Relaxed structures from a DFT study of an Al vacancy near the interface of pseudomorphic Al0.5Ga0.5N on GaN(0001)

They can include metastable forms and reference structures, such as a clean host or a free molecule. Learned potentials proposed many of the starting structures, and made any amorphous part.

A periodic cell (Al39Ga120N160, charge +1), relaxed in r2SCAN:
319
Lattice="12.7344 0 0 0 11.0283 0 0 0 25.6158" pbc="T T T"
N 0.003 1.841 0.726
N 3.182 1.839 0.682
N 6.368 1.841 0.728
N 9.55 1.838 0.681
N 1.591 4.596 0.68
N 4.777 4.598 0.729
N 7.957 4.595 0.683
N 11.146 4.597 0.726
N 0 7.353 0.679
N 3.185 7.356 0.726
N 6.364 7.354 0.683
N 9.553 7.355 0.729
N 1.594 10.112 0.727
N 4.772 10.111 0.682
N 7.96 10.112 0.728
N 11.142 10.11 0.68
Ga 4.769 0.918 1.341
Ga 11.137 0.917 1.339
Ga 3.178 3.675 1.341
Ga 9.546 3.674 1.339
Ga 1.587 6.431 1.34
Ga 7.952 6.432 1.34
Ga 6.36 9.189 1.341
Ga 12.729 9.188 1.339
Ga 1.597 0.923 1.353
Ga 7.963 0.924 1.352
Ga 0.006 3.681 1.352
Ga 6.371 3.681 1.354
Ga 4.779 6.438 1.354
Ga 11.149 6.437 1.35
Ga 3.188 9.194 1.353
Ga 9.555 9.195 1.351
N 1.586 0.917 3.31
N 4.764 0.915 3.304
N 7.95 0.918 3.31
N 11.132 0.915 3.301
N 3.175 3.672 3.304
N 6.36 3.674 3.312
N 9.541 3.673 3.302
N 12.73 3.674 3.309
N 1.584 6.428 3.303
N 4.769 6.431 3.313
N 7.947 6.43 3.302
N 11.138 6.431 3.308
N 3.178 9.188 3.311
N 6.355 9.187 3.304
N 9.543 9.19 3.308
N 12.725 9.185 3.301
Ga 3.176 1.835 3.942
Ga 6.355 1.835 3.94
Ga 9.541 1.835 3.939
Ga 12.724 1.835 3.936
Ga 1.586 4.591 3.943
Ga 4.766 4.591 3.942
Ga 7.95 4.593 3.941
Ga 11.135 4.59 3.935
Ga 3.175 7.349 3.941
Ga 9.541 7.348 3.933
Ga 12.729 7.348 3.939
Ga 6.358 7.351 3.943
Ga 1.583 10.104 3.937
Ga 4.767 10.108 3.944
Ga 7.947 10.106 3.937
Ga 11.135 10.106 3.937
N 3.166 1.83 5.904
N 6.345 1.832 5.906
N 9.531 1.83 5.9
N 12.717 1.831 5.899
N 1.581 4.584 5.906
N 4.758 4.586 5.908
N 7.941 4.588 5.903
N 11.13 4.585 5.898
N 3.17 7.345 5.907
N 6.349 7.348 5.906
N 9.535 7.344 5.895
N 12.723 7.341 5.901
N 1.577 10.099 5.9
N 4.757 10.107 5.908
N 7.938 10.103 5.901
N 11.127 10.101 5.898
Ga 1.572 0.909 6.526
Ga 4.753 0.915 6.542
Ga 7.936 0.913 6.532
Ga 11.123 0.911 6.526
Ga 3.169 3.663 6.542
Ga 6.349 3.669 6.539
Ga 9.535 3.669 6.526
Ga 12.722 3.667 6.534
Ga 1.579 6.421 6.535
Ga 4.76 6.423 6.539
Ga 7.942 6.428 6.529
Ga 11.127 6.424 6.525
Ga 3.168 9.184 6.538
Ga 6.346 9.186 6.537
Ga 9.531 9.182 6.524
Ga 12.718 9.18 6.526
N 1.559 0.901 8.49
N 4.736 0.917 8.513
N 7.921 0.913 8.499
N 11.113 0.907 8.488
N 3.165 3.648 8.513
N 6.343 3.666 8.509
N 9.53 3.667 8.487
N 12.722 3.661 8.504
N 1.578 6.41 8.501
N 4.754 6.415 8.508
N 7.935 6.428 8.49
N 11.122 6.419 8.488
N 3.162 9.183 8.509
N 6.333 9.187 8.503
N 9.52 9.179 8.486
N 12.71 9.171 8.488
Ga 3.132 1.811 9.146
Ga 6.33 1.829 9.14
Ga 9.52 1.83 9.112
Ga 12.706 1.817 9.12
Ga 1.584 4.574 9.139
Ga 4.748 4.576 9.143
Ga 7.942 4.59 9.116
Ga 11.124 4.58 9.117
Ga 3.163 7.341 9.127
Ga 6.345 7.346 9.125
Ga 9.53 7.34 9.116
Ga 12.717 7.331 9.114
Ga 1.559 10.097 9.122
Ga 4.749 10.114 9.142
Ga 7.931 10.1 9.122
Ga 11.115 10.093 9.107
N 3.076 1.782 11.139
N 6.301 1.831 11.12
N 9.505 1.83 11.071
N 12.685 1.808 11.086
N 1.607 4.553 11.12
N 4.735 4.562 11.124
N 7.945 4.596 11.075
N 11.13 4.571 11.08
N 3.162 7.343 11.093
N 9.533 7.336 11.078
N 12.725 7.313 11.073
N 6.34 7.354 11.089
N 1.543 10.081 11.088
N 4.739 10.143 11.123
N 7.922 10.102 11.086
N 11.11 10.086 11.063
Ga 7.916 0.913 11.709
Ga 11.082 0.892 11.698
Ga 12.721 3.649 11.698
Ga 6.363 3.681 11.715
Ga 9.532 3.665 11.71
Ga 1.582 6.401 11.72
Ga 4.753 6.422 11.713
Ga 7.938 6.433 11.716
Ga 11.125 6.41 11.702
Ga 12.686 9.147 11.699
Ga 3.15 9.186 11.703
Ga 6.328 9.198 11.724
Ga 9.517 9.176 11.699
Ga 1.484 0.857 11.814
Ga 4.686 0.956 11.765
Ga 3.173 3.59 11.765
N 7.948 0.949 13.665
N 11.06 0.867 13.66
N 0.071 3.61 13.651
N 6.445 3.735 13.664
N 9.529 3.655 13.678
N 1.588 6.336 13.69
N 7.914 6.443 13.683
N 11.177 6.414 13.656
N 4.788 6.454 13.668
N 12.658 9.118 13.662
N 6.264 9.239 13.694
N 9.542 9.198 13.653
N 3.155 9.261 13.657
N 4.604 1.135 13.827
N 3.289 3.438 13.825
Ga 0.021 1.716 14.187
Al 11.108 10.08 14.245
Ga 1.495 10.175 14.19
Al 9.536 1.838 14.259
N 3.342 1.937 14.34
Ga 6.387 1.919 14.314
Al 1.613 4.497 14.29
Ga 4.851 4.604 14.313
Al 7.994 4.628 14.268
Ga 11.167 4.556 14.27
Al 0.007 7.305 14.256
Ga 9.555 7.346 14.273
Ga 3.165 7.365 14.278
Al 6.349 7.388 14.263
Ga 7.933 10.121 14.281
Al 4.688 10.172 14.294
N 3.27 1.892 15.898
N 12.722 7.333 16.146
N 11.117 10.09 16.138
N 0.068 1.847 16.154
N 9.545 1.828 16.151
N 1.591 4.571 16.159
N 7.961 4.6 16.16
N 11.203 4.61 16.221
N 3.223 7.389 16.226
N 6.349 7.363 16.154
N 9.6 7.376 16.228
N 4.745 10.123 16.163
N 7.998 10.141 16.233
N 1.63 10.158 16.156
N 6.45 1.894 16.252
N 4.861 4.652 16.25
Al 1.632 0.941 16.685
Ga 4.834 0.946 16.765
Al 8.001 0.933 16.808
Ga 11.162 0.912 16.776
Al 0.028 3.671 16.773
Ga 3.235 3.72 16.764
Al 6.42 3.713 16.824
Ga 9.57 3.68 16.805
Ga 1.599 6.437 16.799
Al 11.165 6.438 16.792
Al 4.801 6.474 16.806
Ga 7.968 6.451 16.807
Ga 0.002 9.196 16.774
Al 3.188 9.215 16.776
Ga 6.372 9.207 16.806
Al 9.566 9.198 16.795
N 1.683 0.971 18.591
N 4.758 0.927 18.716
N 11.143 0.912 18.734
N 8.019 0.951 18.694
N 0.057 3.698 18.663
N 3.18 3.66 18.714
N 6.429 3.716 18.703
N 1.578 6.421 18.749
N 4.825 6.474 18.691
N 11.197 6.462 18.682
N 3.228 9.228 18.664
N 9.603 9.222 18.684
N 12.727 9.188 18.731
N 9.541 3.669 18.758
N 7.942 6.431 18.761
N 6.347 9.19 18.757
Ga 0.044 1.849 19.301
Al 9.575 1.847 19.328
Al 3.205 1.852 19.315
Ga 6.399 1.859 19.33
Al 1.607 4.596 19.309
Ga 4.805 4.617 19.329
Al 7.981 4.61 19.341
Ga 11.175 4.607 19.327
Al 0.014 7.362 19.321
Ga 3.203 7.374 19.328
Al 6.379 7.367 19.337
Ga 9.578 7.368 19.333
Ga 1.619 10.142 19.3
Al 4.78 10.125 19.313
Ga 7.985 10.124 19.336
Al 11.159 10.117 19.318
N 3.162 1.828 21.201
N 9.535 1.826 21.217
N 1.575 4.58 21.201
N 7.941 4.585 21.226
N 6.344 7.343 21.223
N 12.714 7.343 21.21
N 4.75 10.105 21.204
N 11.122 10.098 21.209
N 0.055 1.861 21.263
N 6.411 1.865 21.285
N 4.817 4.623 21.284
N 11.194 4.621 21.284
N 3.226 7.385 21.284
N 9.598 7.379 21.29
N 1.637 10.147 21.262
N 8.004 10.136 21.291
Al 1.612 0.932 21.858
Ga 4.779 0.924 21.862
Al 7.979 0.931 21.862
Ga 11.154 0.922 21.856
Al 0.023 3.684 21.853
Ga 3.188 3.68 21.861
Al 6.385 3.689 21.863
Ga 9.56 3.679 21.865
Ga 1.596 6.435 21.856
Al 4.79 6.448 21.863
Ga 7.964 6.44 21.868
Al 11.163 6.445 21.861
Ga 0.007 9.197 21.854
Al 3.198 9.208 21.854
Ga 6.367 9.198 21.862
Al 9.57 9.202 21.863
N 0.046 3.7 23.748
N 3.225 9.219 23.749
N 1.637 0.946 23.751
N 4.747 0.906 23.817
N 8.003 0.947 23.756
N 11.12 0.906 23.814
N 3.157 3.661 23.816
N 6.41 3.703 23.756
N 9.526 3.662 23.821
N 1.565 6.417 23.814
N 7.932 6.421 23.824
N 4.817 6.46 23.756
N 11.187 6.459 23.755
N 6.338 9.178 23.819
N 9.595 9.218 23.756
N 12.71 9.177 23.812
Ga 0.014 1.846 24.39
Al 3.187 1.842 24.4
Ga 6.379 1.847 24.392
Al 9.556 1.841 24.398
Al 1.596 4.598 24.397
Ga 4.787 4.604 24.392
Al 7.963 4.599 24.399
Ga 11.158 4.603 24.389
Al 0.005 7.356 24.395
Ga 3.194 7.362 24.388
Al 6.369 7.357 24.4
Ga 9.564 7.361 24.392
Ga 1.604 10.118 24.39
Al 4.777 10.114 24.399
Ga 7.971 10.118 24.391
Al 11.148 10.113 24.396

A periodic cell (Al39Ga120N160, charge +1, net moment 2 μB), relaxed in r2SCAN:
319
Lattice="12.7344 0 0 0 11.0283 0 0 0 25.6158" pbc="T T T"
N 0.003 1.839 0.727
N 3.183 1.837 0.681
N 6.37 1.839 0.727
N 9.55 1.837 0.683
N 1.591 4.594 0.682
N 4.778 4.596 0.727
N 7.958 4.594 0.683
N 11.145 4.596 0.728
N -0.001 7.351 0.683
N 3.186 7.353 0.727
N 6.366 7.351 0.683
N 9.553 7.353 0.728
N 1.594 10.11 0.727
N 4.775 10.108 0.682
N 7.962 10.11 0.728
N 11.142 10.108 0.683
Ga 1.599 0.922 1.345
Ga 4.772 0.916 1.333
Ga 7.966 0.922 1.346
Ga 11.14 0.916 1.334
Ga 0.008 3.679 1.346
Ga 3.18 3.672 1.333
Ga 6.374 3.679 1.345
Ga 9.547 3.673 1.334
Ga 1.589 6.429 1.333
Ga 4.783 6.436 1.345
Ga 7.956 6.43 1.334
Ga 11.15 6.436 1.346
Ga 3.191 9.193 1.345
Ga 6.364 9.187 1.333
Ga 9.558 9.193 1.346
Ga 12.731 9.187 1.334
N 1.593 0.92 3.302
N 4.773 0.918 3.294
N 7.96 0.92 3.302
N 11.14 0.918 3.295
N 0.001 3.678 3.302
N 3.181 3.675 3.294
N 6.369 3.678 3.302
N 9.549 3.675 3.295
N 1.589 6.432 3.294
N 4.777 6.435 3.301
N 7.957 6.433 3.295
N 11.144 6.435 3.302
N 3.185 9.192 3.302
N 6.365 9.19 3.295
N 9.552 9.192 3.302
N 12.732 9.19 3.295
Ga 3.182 1.839 3.935
Ga 6.364 1.838 3.931
Ga 9.55 1.839 3.935
Ga 12.731 1.838 3.932
Ga 1.591 4.596 3.935
Ga 4.772 4.595 3.931
Ga 7.958 4.596 3.935
Ga 11.139 4.595 3.931
Ga 3.18 7.352 3.93
Ga 6.366 7.353 3.935
Ga 9.548 7.352 3.933
Ga 12.733 7.353 3.935
Ga 1.589 10.109 3.932
Ga 4.774 10.11 3.935
Ga 7.956 10.109 3.932
Ga 11.141 10.11 3.936
N 0.001 1.838 5.887
N 3.185 1.839 5.889
N 6.368 1.838 5.886
N 9.552 1.839 5.889
N 1.593 4.596 5.889
N 4.776 4.596 5.886
N 7.961 4.596 5.888
N 11.142 4.596 5.886
N 0.001 7.353 5.889
N 3.184 7.352 5.885
N 6.369 7.353 5.889
N 9.551 7.353 5.888
N 1.592 10.11 5.887
N 4.777 10.11 5.889
N 7.96 10.109 5.887
N 11.143 10.11 5.889
Ga 1.594 0.919 6.528
Ga 4.778 0.919 6.527
Ga 7.962 0.919 6.527
Ga 11.145 0.919 6.528
Ga 0.001 3.676 6.525
Ga 3.186 3.676 6.527
Ga 6.37 3.677 6.524
Ga 9.554 3.677 6.528
Ga 1.595 6.434 6.527
Ga 4.777 6.434 6.527
Ga 7.962 6.434 6.528
Ga 11.144 6.433 6.529
Ga 0.002 9.191 6.528
Ga 3.185 9.189 6.526
Ga 6.371 9.19 6.527
Ga 9.553 9.191 6.53
N 1.592 0.92 8.482
N 4.776 0.92 8.479
N 7.96 0.919 8.479
N 11.142 0.92 8.478
N 3.184 3.677 8.478
N 6.369 3.678 8.475
N 9.551 3.677 8.479
N 12.732 3.678 8.477
N 1.591 6.435 8.477
N 4.775 6.435 8.479
N 7.96 6.435 8.479
N 11.142 6.434 8.482
N -0.001 9.191 8.479
N 3.183 9.188 8.477
N 6.369 9.191 8.477
N 9.551 9.192 8.483
Ga 3.185 1.84 9.117
Ga 6.368 1.84 9.117
Ga 9.551 1.84 9.12
Ga 12.731 1.84 9.119
Ga 1.589 4.598 9.115
Ga 4.776 4.596 9.117
Ga 7.959 4.597 9.12
Ga 11.14 4.596 9.123
Ga -0.001 7.354 9.121
Ga 3.181 7.351 9.124
Ga 6.367 7.354 9.12
Ga 9.548 7.354 9.124
Ga 1.59 10.107 9.119
Ga 4.775 10.107 9.116
Ga 7.956 10.11 9.125
Ga 11.143 10.112 9.123
N 3.189 1.841 11.077
N 6.369 1.842 11.064
N 9.554 1.841 11.069
N 12.732 1.842 11.068
N 1.589 4.596 11.06
N 4.78 4.594 11.064
N 7.963 4.598 11.069
N 11.14 4.596 11.076
N 3.181 7.347 11.078
N 0.001 7.355 11.07
N 6.37 7.354 11.069
N 9.548 7.354 11.077
N 1.593 10.105 11.069
N 4.775 10.105 11.06
N 7.955 10.11 11.078
N 11.146 10.114 11.073
Ga 1.603 0.925 11.698
Ga 4.774 0.92 11.71
Ga 7.96 0.923 11.71
Ga 11.144 0.922 11.722
Ga 0.002 3.678 11.708
Ga 3.185 3.673 11.71
Ga 6.37 3.678 11.705
Ga 9.55 3.676 11.719
Ga 1.588 6.429 11.721
Ga 4.779 6.431 11.71
Ga 7.958 6.434 11.719
Ga 11.144 6.436 11.709
Ga 0.002 9.191 11.722
Ga 3.187 9.189 11.709
Ga 6.363 9.19 11.721
Ga 9.553 9.195 11.711
N 1.417 0.818 13.599
N 4.967 0.771 13.611
N 3.152 3.917 13.611
N 8.006 0.939 13.658
N 11.098 0.905 13.684
N 0.018 3.701 13.661
N 6.409 3.7 13.657
N 9.519 3.66 13.683
N 1.544 6.431 13.684
N 7.934 6.413 13.683
N 4.819 6.464 13.659
N 11.167 6.452 13.66
N 3.215 9.194 13.661
N 6.35 9.154 13.684
N 9.582 9.211 13.661
N 12.692 9.162 13.684
Al 9.55 1.844 14.272
Ga 6.389 1.858 14.293
Ga 12.711 1.864 14.301
Al 1.551 4.615 14.288
Ga 4.806 4.603 14.293
Al 7.965 4.598 14.27
Ga 11.133 4.601 14.284
Ga 3.183 7.338 14.281
Al 6.38 7.346 14.272
Ga 9.55 7.357 14.282
Al 12.72 7.354 14.272
Ga 1.601 10.074 14.3
Al 4.776 10.063 14.287
Ga 7.96 10.114 14.279
Al 11.142 10.114 14.268
N 9.515 1.821 16.165
N 0.015 1.859 16.247
N 6.405 1.859 16.242
N 1.546 4.581 16.172
N 4.813 4.618 16.242
N 7.926 4.575 16.165
N 11.168 4.612 16.241
N 6.338 7.331 16.166
N 12.694 7.331 16.166
N 3.211 7.365 16.24
N 9.579 7.37 16.239
N 1.615 10.111 16.246
N 4.742 10.075 16.171
N 7.988 10.127 16.238
N 11.107 10.091 16.164
N 3.148 1.817 16.376
Al 1.561 0.901 16.8
Ga 4.789 0.901 16.791
Al 7.966 0.921 16.808
Ga 11.124 0.913 16.814
Ga 3.175 3.696 16.792
Al 6.373 3.679 16.812
Ga 9.54 3.672 16.814
Al 12.732 3.679 16.816
Ga 1.578 6.434 16.815
Al 4.782 6.439 16.808
Ga 7.952 6.426 16.813
Al 11.142 6.434 16.809
Al 3.186 9.187 16.814
Ga 6.365 9.18 16.814
Al 9.553 9.193 16.805
Ga 12.716 9.179 16.814
N 1.613 0.931 18.702
N 7.994 0.938 18.701
N 0.031 3.696 18.706
N 6.402 3.696 18.703
N 4.81 6.455 18.701
N 11.174 6.452 18.702
N 3.217 9.207 18.705
N 9.584 9.21 18.699
N 4.751 0.894 18.768
N 11.106 0.899 18.772
N 3.15 3.667 18.769
N 9.517 3.656 18.772
N 1.556 6.416 18.772
N 7.927 6.413 18.771
N 6.337 9.169 18.771
N 12.697 9.169 18.772
Ga 0.001 1.842 19.341
Al 3.178 1.834 19.315
Ga 6.375 1.841 19.338
Al 9.544 1.835 19.34
Al 1.585 4.594 19.338
Ga 4.782 4.6 19.338
Al 7.954 4.592 19.34
Ga 11.146 4.599 19.342
Al 6.363 7.348 19.339
Al 12.726 7.348 19.34
Ga 3.19 7.354 19.341
Ga 9.556 7.356 19.339
Ga 1.596 10.107 19.34
Al 4.772 10.103 19.337
Ga 7.966 10.113 19.339
Al 11.135 10.105 19.339
N 3.147 1.816 21.218
N 9.514 1.817 21.233
N 1.555 4.574 21.231
N 7.923 4.574 21.233
N 6.331 7.331 21.232
N 12.697 7.331 21.233
N 4.739 10.087 21.23
N 11.106 10.088 21.232
N 0.029 1.855 21.302
N 6.398 1.855 21.301
N 4.806 4.612 21.301
N 11.172 4.613 21.303
N 3.214 7.368 21.303
N 9.581 7.37 21.302
N 1.622 10.125 21.302
N 7.99 10.127 21.302
Al 1.597 0.922 21.862
Ga 4.763 0.914 21.859
Al 7.962 0.92 21.867
Ga 11.132 0.913 21.866
Al 0.003 3.678 21.867
Ga 3.174 3.667 21.86
Al 6.371 3.678 21.866
Ga 9.541 3.67 21.867
Ga 1.582 6.427 21.866
Al 4.779 6.434 21.867
Ga 7.949 6.428 21.866
Al 11.145 6.435 21.868
Al 3.187 9.191 21.866
Ga 6.358 9.184 21.865
Al 9.554 9.192 21.868
Ga 12.724 9.184 21.866
N 1.628 0.94 23.761
N 4.74 0.899 23.824
N 7.994 0.939 23.765
N 11.108 0.899 23.828
N 0.035 3.696 23.764
N 3.149 3.655 23.824
N 6.402 3.696 23.764
N 9.516 3.656 23.829
N 1.557 6.413 23.828
N 7.924 6.413 23.828
N 4.811 6.453 23.765
N 11.178 6.454 23.765
N 3.219 9.21 23.764
N 6.332 9.17 23.827
N 9.586 9.211 23.765
N 12.699 9.17 23.828
Ga 0.005 1.84 24.385
Al 3.181 1.836 24.394
Ga 6.37 1.84 24.385
Al 9.547 1.836 24.396
Al 1.589 4.593 24.394
Ga 4.779 4.596 24.385
Al 7.956 4.593 24.396
Ga 11.147 4.597 24.387
Ga 3.188 7.354 24.386
Al 6.364 7.35 24.395
Ga 9.555 7.354 24.387
Al 12.731 7.35 24.396
Ga 1.596 10.112 24.385
Al 4.772 10.108 24.394
Ga 7.963 10.111 24.387
Al 11.139 10.107 24.396

A periodic cell (Al39Ga120N160, charge +1, net moment 2 μB), relaxed in r2SCAN:
319
Lattice="12.7344 0 0 0 11.0283 0 0 0 25.6158" pbc="T T T"
N 0.005 1.84 0.727
N 3.184 1.837 0.682
N 6.371 1.839 0.727
N 9.552 1.837 0.683
N 1.593 4.594 0.68
N 4.779 4.596 0.727
N 7.959 4.594 0.682
N 11.148 4.596 0.726
N 0.002 7.352 0.679
N 3.188 7.354 0.725
N 6.367 7.351 0.683
N 9.555 7.354 0.729
N 1.597 10.112 0.727
N 4.775 10.109 0.682
N 7.963 10.111 0.729
N 11.145 10.109 0.683
Ga 4.772 0.917 1.34
Ga 11.14 0.917 1.34
Ga 3.18 3.673 1.34
Ga 9.547 3.674 1.338
Ga 1.589 6.431 1.337
Ga 7.955 6.43 1.339
Ga 11.151 6.437 1.349
Ga 6.363 9.188 1.34
Ga 12.732 9.188 1.339
Ga 1.599 0.923 1.353
Ga 7.966 0.923 1.352
Ga 0.008 3.68 1.351
Ga 6.374 3.679 1.352
Ga 4.782 6.437 1.352
Ga 3.191 9.194 1.351
Ga 9.558 9.195 1.352
N 1.588 0.925 3.309
N 4.767 0.923 3.301
N 7.953 0.925 3.308
N 11.134 0.923 3.301
N 3.177 3.679 3.3
N 6.362 3.681 3.308
N 9.542 3.68 3.299
N 12.731 3.681 3.307
N 1.585 6.437 3.298
N 4.771 6.439 3.308
N 7.95 6.437 3.299
N 11.139 6.439 3.304
N 3.18 9.197 3.308
N 6.358 9.195 3.301
N 9.545 9.197 3.308
N 12.728 9.195 3.3
Ga 3.178 1.844 3.939
Ga 6.358 1.842 3.936
Ga 9.542 1.844 3.937
Ga 12.727 1.842 3.934
Ga 1.588 4.601 3.936
Ga 4.769 4.599 3.936
Ga 7.952 4.601 3.937
Ga 11.134 4.6 3.93
Ga 3.177 7.358 3.933
Ga 6.362 7.36 3.938
Ga 9.543 7.357 3.931
Ga 12.729 7.358 3.934
Ga 1.586 10.114 3.936
Ga 4.77 10.116 3.941
Ga 7.95 10.115 3.936
Ga 11.136 10.115 3.936
N 3.169 1.847 5.902
N 6.348 1.845 5.899
N 9.531 1.846 5.899
N 12.719 1.845 5.898
N 1.58 4.605 5.895
N 4.763 4.603 5.897
N 7.942 4.604 5.897
N 11.127 4.604 5.891
N 3.172 7.365 5.895
N 6.354 7.366 5.898
N 9.535 7.361 5.892
N 12.721 7.362 5.893
N 1.58 10.119 5.902
N 4.761 10.123 5.904
N 7.941 10.12 5.9
N 11.128 10.118 5.897
Ga 1.578 0.93 6.527
Ga 4.758 0.931 6.537
Ga 7.936 0.93 6.534
Ga 11.122 0.928 6.521
Ga 3.171 3.686 6.528
Ga 6.352 3.682 6.532
Ga 9.534 3.687 6.524
Ga 12.718 3.688 6.518
Ga 1.58 6.445 6.521
Ga 4.762 6.443 6.525
Ga 7.944 6.443 6.524
Ga 11.127 6.443 6.52
Ga 3.173 9.2 6.532
Ga 6.35 9.203 6.534
Ga 9.532 9.199 6.523
Ga 12.72 9.199 6.521
N 1.568 0.935 8.504
N 4.742 0.937 8.506
N 7.921 0.935 8.503
N 11.11 0.931 8.486
N 3.164 3.688 8.49
N 6.346 3.679 8.496
N 9.527 3.689 8.483
N 12.711 3.691 8.481
N 4.757 6.448 8.484
N 7.937 6.446 8.484
N 11.122 6.447 8.481
N 1.575 6.45 8.477
N 3.169 9.208 8.505
N 6.338 9.211 8.499
N 9.525 9.204 8.486
N 12.714 9.205 8.486
Ga 6.328 1.849 9.149
Ga 3.159 1.863 9.13
Ga 9.516 1.855 9.114
Ga 12.697 1.856 9.089
Ga 1.573 4.614 9.109
Ga 4.758 4.611 9.121
Ga 7.936 4.609 9.115
Ga 11.116 4.61 9.109
Ga 3.166 7.36 9.117
Ga 6.348 7.368 9.116
Ga 9.528 7.364 9.113
Ga 12.716 7.362 9.107
Ga 1.569 10.117 9.103
Ga 4.756 10.136 9.143
Ga 7.935 10.123 9.124
Ga 11.117 10.12 9.107
N 6.29 1.839 11.138
N 3.122 1.868 11.13
N 9.504 1.854 11.076
N 12.678 1.857 11.078
N 1.562 4.619 11.05
N 4.76 4.613 11.065
N 7.936 4.609 11.074
N 11.111 4.609 11.071
N 3.162 7.366 11.079
N 6.351 7.381 11.073
N 9.527 7.366 11.075
N 12.714 7.37 11.065
N 1.564 10.121 11.099
N 7.932 10.128 11.088
N 11.117 10.123 11.068
N 4.748 10.159 11.126
Ga 1.532 0.94 11.609
Ga 7.912 0.935 11.719
Ga 11.085 0.925 11.695
Ga 6.339 3.7 11.714
Ga 9.522 3.693 11.71
Ga 12.717 3.712 11.679
Ga 1.568 6.444 11.712
Ga 4.764 6.447 11.706
Ga 7.936 6.448 11.709
Ga 11.122 6.449 11.693
Ga 3.172 9.194 11.703
Ga 6.345 9.21 11.723
Ga 9.524 9.202 11.702
Ga 12.695 9.194 11.701
Ga 4.676 0.961 11.797
Ga 3.157 3.732 11.779
N 0.03 3.696 13.634
N 3.155 3.901 13.636
N 11.162 6.461 13.65
N 11.07 0.907 13.665
N 7.937 0.959 13.677
N 6.398 3.72 13.666
N 9.511 3.67 13.679
N 7.927 6.433 13.678
N 1.52 6.464 13.675
N 4.829 6.517 13.652
N 3.203 9.221 13.658
N 6.331 9.205 13.692
N 9.569 9.223 13.658
N 12.682 9.194 13.672
N 4.627 0.931 13.917
Ga 12.647 1.879 14.245
Al 1.61 4.619 14.233
Ga 4.759 4.629 14.244
Ga 6.352 1.909 14.34
Al 9.513 1.858 14.264
Al 7.957 4.617 14.264
Ga 11.131 4.609 14.267
Ga 3.176 7.325 14.263
Al 6.379 7.374 14.266
Ga 9.544 7.364 14.275
Al 12.714 7.359 14.263
Ga 1.59 10.035 14.284
Al 4.765 10.053 14.322
Ga 7.953 10.129 14.29
Al 11.122 10.119 14.261
N 3.343 1.252 14.544
N 3.307 1.638 15.932
N 1.576 4.559 16.135
N 0.084 1.836 16.172
N 9.55 1.816 16.155
N 4.847 4.611 16.216
N 7.952 4.574 16.159
N 11.195 4.602 16.221
N 6.361 7.322 16.16
N 12.711 7.326 16.155
N 3.226 7.352 16.223
N 9.597 7.365 16.232
N 4.779 10.036 16.194
N 1.636 10.1 16.205
N 8.009 10.123 16.244
N 11.124 10.086 16.151
N 6.451 1.858 16.273
Al 1.634 0.882 16.73
Ga 3.224 3.667 16.672
Ga 4.887 0.848 16.83
Al 8.01 0.914 16.818
Ga 11.158 0.901 16.797
Al 0.033 3.675 16.777
Al 6.402 3.687 16.813
Ga 9.564 3.67 16.808
Ga 1.599 6.415 16.795
Al 4.801 6.428 16.793
Ga 7.973 6.421 16.811
Al 11.16 6.426 16.799
Al 3.213 9.16 16.811
Ga 6.402 9.152 16.829
Al 9.572 9.184 16.805
Ga 12.725 9.168 16.806
N 1.674 0.935 18.619
N 8.026 0.928 18.703
N 11.145 0.894 18.746
N 3.177 3.613 18.664
N 0.054 3.677 18.663
N 6.429 3.691 18.698
N 1.579 6.397 18.748
N 4.828 6.442 18.685
N 11.197 6.443 18.688
N 3.235 9.196 18.691
N 9.61 9.202 18.693
N 4.775 0.883 18.757
N 9.542 3.649 18.761
N 7.949 6.406 18.765
N 6.362 9.157 18.776
N 12.726 9.165 18.753
Ga 0.045 1.831 19.314
Al 3.21 1.823 19.314
Ga 6.409 1.839 19.342
Al 9.577 1.83 19.337
Al 1.616 4.566 19.293
Ga 4.796 4.58 19.309
Al 7.979 4.587 19.341
Ga 11.175 4.589 19.331
Al 0.017 7.335 19.33
Ga 3.208 7.338 19.334
Al 6.382 7.333 19.341
Ga 9.58 7.348 19.34
Ga 1.623 10.109 19.323
Al 4.793 10.085 19.34
Ga 7.992 10.102 19.348
Al 11.16 10.098 19.333
N 3.166 1.808 21.201
N 9.538 1.81 21.224
N 1.581 4.559 21.19
N 7.942 4.567 21.227
N 6.346 7.32 21.228
N 12.717 7.324 21.217
N 4.756 10.08 21.224
N 11.126 10.083 21.22
N 0.057 1.845 21.271
N 6.416 1.848 21.294
N 4.816 4.601 21.272
N 11.196 4.605 21.287
N 3.229 7.362 21.288
N 9.6 7.363 21.295
N 1.64 10.126 21.278
N 8.008 10.119 21.301
Al 1.616 0.916 21.862
Ga 4.782 0.906 21.864
Al 7.983 0.915 21.87
Ga 11.157 0.908 21.864
Al 0.028 3.67 21.853
Ga 3.19 3.661 21.859
Al 6.385 3.673 21.862
Ga 9.562 3.665 21.868
Ga 1.599 6.412 21.855
Al 4.792 6.424 21.862
Ga 7.967 6.421 21.871
Al 11.165 6.428 21.865
Ga 0.009 9.178 21.862
Al 3.202 9.185 21.864
Ga 6.374 9.175 21.87
Al 9.573 9.186 21.871
N 0.05 3.691 23.748
N 1.64 0.936 23.753
N 4.75 0.896 23.819
N 8.006 0.937 23.761
N 11.122 0.897 23.819
N 3.159 3.651 23.815
N 6.411 3.694 23.756
N 9.528 3.653 23.823
N 1.567 6.405 23.814
N 4.82 6.447 23.756
N 7.935 6.41 23.825
N 11.19 6.449 23.758
N 3.228 9.207 23.756
N 6.342 9.167 23.825
N 9.599 9.208 23.762
N 12.712 9.167 23.818
Ga 0.017 1.839 24.392
Al 3.19 1.833 24.4
Ga 6.381 1.839 24.392
Al 9.559 1.833 24.401
Al 1.599 4.588 24.398
Ga 4.789 4.594 24.392
Al 7.965 4.59 24.4
Ga 11.16 4.594 24.39
Al 0.008 7.346 24.397
Ga 3.197 7.35 24.389
Al 6.372 7.346 24.401
Ga 9.566 7.352 24.394
Ga 1.607 10.109 24.392
Al 4.78 10.104 24.4
Ga 7.974 10.109 24.395
Al 11.151 10.105 24.401
